Q: What does G0W0@r2SCAN + r2SCAN relaxation energies give for interstitial Cl in ceria (CeO2) (Fm-3m) (remark: a lower state may be missing; r2SCAN misplaces the host's 4f levels; an unsure finite-size correction; the host's gap may be too narrow; not converged with the cell's size; not checked against measurements)?
A: The (+5/+3) level relative to the valence band maximum is 0.33 eV.

Task: estimate the DD-RSH-CAM result for interstitial W in beta-Ga2O3 (C2/m) (remark: a lower state may be missing; spin-orbit coupling matters here, and is left out; less sure for a partly filled d or f shell; the host's gap may be too wide; this method missed its lab check).
Answer: (+5/+4) level relative to the valence band maximum 3.10 eV and (+5/+4) level's depth below the conduction band minimum 2.65 eV

Q: What does HISS give for Os$_{\mathrm{Si}}$ in α-quartz SiO$_{2}$ (spin-polarized, total moment 3 μB at charge state -1 and 2 μB at charge state -2, not the lowest-energy structure but a metastable one at charge state -2) (remark: this method missed its lab check)?
A: The (-1/-2) level relative to the valence band maximum is 8.20 eV and the (-1/-2) level's depth below the conduction band minimum is 0.77 eV.

Q: What does r2SCAN+rVV10 + SOC give for h-BN (monolayer, free-standing), defect: Y_N (remark: such values missed their lab check)?
A: The (+2/+1) level relative to the valence band maximum is -0.99 eV and the (+2/+1) transition level referenced to vacuum is -7.03 eV.

Task: estimate the r2SCAN with HSE06 band edges result for Al$_{\mathrm{i}}$ in α-quartz GeO$_{2}$ (remark: a lower state may be missing; an unsure finite-size correction; the host's gap may be too narrow; the carriers probably lie mostly on the host's atoms).
Answer: (+3/+1) level relative to the valence band maximum 2.78 eV and (+3/+1) level's depth below the conduction band minimum 2.71 eV

Q: What does G0W0@r2SCAN + r2SCAN relaxation energies give for Pb$_{\mathrm{Zr}}$ in orthorhombic ordered Hf$_{0.5}$Zr$_{0.5}$O$_{2}$ (Cmmm) (remark: spin-orbit coupling matters here, and is left out; the host's gap may be too narrow; not converged with the cell's size; not checked against measurements)?
A: The (0/-2) level relative to the valence band maximum is 2.95 eV.

Task: estimate the HISS result for Mo on C's site in C (Fd-3m) (net spin 1 μB at charge +1 and 2 μB at charge 0) (remark: this method missed its lab check).
Answer: (+1/0) level relative to the valence band maximum 1.06 eV and (+1/0) level's depth below the conduction band minimum 4.96 eV

Q: What does HSE give for N_O in amorphous In-Ga-Zn-O (In:Ga:Zn = 1:4:1) (on a threefold-coordinated O site with Ga neighbors at 1.83, 1.92 and 2.15 Å in the pristine host) (remark: a learned potential made the glass; not checked against measurements, and a related check on crystals missed; one site in one model; includes a lasting rearrangement of the glass)?
A: The (+1/-1) level relative to the valence band maximum is 1.89 eV.

Task: estimate the rev-vdW-DF2 result for B_i (intralayer) in free-standing monolayer 2H-MoTe$_{2}$ (remark: such values missed their lab check).
Answer: (+1/0) level relative to the valence band maximum 0.47 eV, (+1/0) level's depth below the conduction band minimum 0.64 eV, (+1/0) transition level referenced to vacuum -4.61 eV, (0/-1) level relative to the valence band maximum 0.85 eV, (0/-1) level's depth below the conduction band minimum 0.26 eV and (0/-1) transition level referenced to vacuum -4.23 eV

Q: What does HSE give for Mo on Al's site in Al7BN8 (Cm) (an ordered alloy, on the 4b site with 4 N neighbours at a mean 1.90 Å) (remark: less sure for a partly filled d or f shell; a charge may not be stable; the host's gap may be too narrow)?
A: The (0/-1) level relative to the valence band maximum is 3.86 eV, the (0/-1) level's depth below the conduction band minimum is 1.19 eV, the (-1/-2) level relative to the valence band maximum is 4.04 eV and the (-1/-2) level's depth below the conduction band minimum is 1.02 eV.

Task: estimate the r2SCAN+rVV10 with HSE06 band edges result for Al$_{\mathrm{i}}$ in 2H-MoS$_{2}$ (remark: a charge may not be stable; a lower state may be missing).
Answer: (+3/+2) level relative to the valence band maximum 0.15 eV and (+3/+2) level's depth below the conduction band minimum 1.33 eV

Q: What does DD-RSH-CAM give for Cu$_{\mathrm{Hf}}$ in monoclinic HfO$_{2}$ (P2$_{1}$/c) (remark: less sure for a partly filled d or f shell; the carriers may be the host's own; a charge may not be stable; this method missed its lab check)?
A: The (+3/+1) level relative to the valence band maximum is 0.74 eV and the (+3/+1) level's depth below the conduction band minimum is 6.04 eV.

Q: What does r²SCAN give for a nearest-neighbor Cl$_{\mathrm{C}}$–H$_{\mathrm{i}}$ pair in 4H-SiC (lowest-energy configuration for each charge state) (remark: its two charges lie on unlike sites or axes; not checked against measurements)?
A: The (+1/0) level relative to the valence band maximum is 2.09 eV, the rate of change with pressure of E$_{T}$ − E$_{V}$ for the (+1/0) level is 3 meV/GPa and the pressure coefficient of the energy separation from the (+1/0) level up to the CBM is -1 meV/GPa.

Task: estimate the G0W0@r2SCAN + r2SCAN relaxation energies result for P on O's site in rhombohedral YOF (R-3m) (remark: an unsure finite-size correction; the host's gap may be too narrow; not converged with the cell's size; not checked against measurements).
Answer: (+5/+3) level relative to the valence band maximum 3.18 eV and (+3/+1) level relative to the valence band maximum 3.45 eV

Task: estimate the DD-RSH-CAM result for Ru on W's site in WO3 (P21/c) (remark: less sure for a partly filled d or f shell).
Answer: (+1/0) level relative to the valence band maximum 1.45 eV, (+1/0) level's depth below the conduction band minimum 2.44 eV, (0/-1) level relative to the valence band maximum 1.75 eV, (0/-1) level's depth below the conduction band minimum 2.14 eV, (-1/-2) level relative to the valence band maximum 2.52 eV and (-1/-2) level's depth below the conduction band minimum 1.37 eV

Q: What does HSE give for free-standing 2H-WS$_{2}$ monolayer with Sc at the W site (remark: such values missed their lab check)?
A: The (-1/-2) level relative to the valence band maximum is 2.11 eV, the (-1/-2) level's depth below the conduction band minimum is 0.25 eV and the (-1/-2) transition level referenced to vacuum is -4.00 eV.